First-principles data

A missing K atom (v(K)) in K2GeSe3 (space group P-1, no. 2) (site 2i at 0.1 0.2 0.12) was studied in r2SCAN+rVV10 with HSE06 band edges (remark: further charges may be stable), where its unpaired electron number in the q = 0 state equals 1 and its unpaired electron number in the q = -1 state equals 0.00.
6H-perovskite Ir2LaBa3O9 was studied in DFT-r2SCAN, where its computed energy gap equals 0.00 eV.
the (011) Au2BaGeSe4 surface (space group I222, no. 23) (top layer half a plane of Ba, then Se, from the bulk band edges) was studied in DFT-HSE06, where its conduction band minimum below the vacuum level equals 2.78 eV.
Within r2SCAN+U, the (10-14) surface of rhombohedral CoZrF6 (space group R-3) (ending in half a plane of F over half a plane of F and CoZrF2) is found to have an occupied surface-state level above the bulk VBM of 0.27 eV, an unoccupied surface-state depth (Ec − Ess) of 0.58 eV and a mean in-plane tensile surface stress of 0.4 N/m.
An In dopant on a Cd site (In(Cd)) in CdHgO2 (space group R-3m, no. 166) was studied in DD-RSH-CAM, where its (+/0) level relative to the valence band maximum equals 2.79 eV and its donor ionization energy (+/0) equals 0.07 eV.
Within r2SCAN with HSE06 band edges, a S dopant on a P site (S(P)) in Pt2BaP3 (space group P2_1/c, no. 14) (site 4e at 0.07 0.12 0.57, in the growth that favours it most) is found to have a defect formation energy of the +1 charge state for EF at the valence band edge of 0.88 eV and a defect formation energy of the 0 charge state for EF at the valence band edge of 1.34 eV.
Within r2SCAN+rVV10, the (010) SnCdAg2Te3S surface (space group Cm, no. 8) (top layer CdSnTeS, then Ag and, on the other side, top layer Ag, then 2 Te) is found to have an averaged surface energy E_surf of 0.48 J m⁻² and an average tensile surface stress (τ11 + τ22)/2 of 0.8 N/m.
Within DFT-HSE06, interstitial Li in ZrO2 (space group Pca21) (remark: further charges may be stable) is found to have a zero-phonon line for hole capture in charge state 0 of 4.99 eV, an E_rel (h⁺ capture at q = 0) of 1.06 eV, an avg. phonon energy (h⁺ capture at q = 0) of 63 meV, a lower limit on the Huang–Rhys factor for hole capture by a center of charge 0 of 16.8, a classical barrier for nonradiative hole capture in charge state 0 of 3.65 eV and a PL peak position for radiative hole capture by the 0 charge state of 3.93 eV.
Within DFT-r2SCAN, the (102) SnAgMg2 surface (space group P4/mmm, no. 123) (top layer Mg, then AgSn) is found to have a work function φ of 3.98 eV.
Within DFT-HSE06, the (012) surface of La3CuO6 (space group P2/m) (ending in O over O and LaO, from the bulk band edges) is found to have an IP of 6.51 eV.
The (001) surface of LaIr2Ge2 (space group P4/nmm) (ending in half a plane of La over Ir) was studied in DFT-r2SCAN, where its work function φ equals 2.50 eV.
Within DFT-HSE06, diffusion of interstitial Ca in wurtzite ZnO (q = +2) (remark: In r2SCAN a form with the displaced host atom further from the guest, or the host further rearranged, lies up to 0.3 eV below the lowest compact form; this method missed its lab check) is found to have a migration barrier in the (0 0 1) plane of 0.49 eV.
The (10-11) surface of TaRu3 (space group R-3m) (ending in 2 Ru over TaRu) was studied in DFT-r2SCAN, where its work function φ equals 4.57 eV.
Paired Se-on-V and V-on-Se antisites in VSe5 (space group Cmcm, no. 63) (charge: 0) was studied in r2SCAN+rVV10, where its defect formation energy E_form of a closely spaced antisite pair equals 2.04 eV.
Within DFT-HSE06, C on Al's site next to N on O's site in α-Al2O3 (space group R-3c) (remark: C_Al–N_O(-4) has rearranged away from the named sites; C_Al–N_O(-4) may not be converged; C_Al–N_O(-6) can rearrange into a lower defect; C_Al–N_O(-6) has rearranged away from the named sites; some electrons of C_Al–N_O(-6) may be the host's own; C_Al–N_O(-6) may not be converged; the host may rearrange around C_Al–N_O(-6); the host may rearrange around C_Al–N_O(-4)) is found to have a (4-/6-) level relative to the valence band maximum of 7.92 eV and a (4-/6-) level's depth below the conduction band minimum of 0.18 eV.
Cu in an interstitial position (Cu(i)) in Te (space group R-3, no. 148) was studied in DFT-HSE06, where its (+/-) level relative to the valence band maximum equals 0.59 eV and its (+/-) level's depth below the conduction band minimum equals 0.30 eV.